{"compound": "Pt6Ni5Si", "space_group": "Cmmm", "system": "(010) surface, 17.3 Å film", "method": "PBEsol", "magnetization M [μB per atom]": 0.31}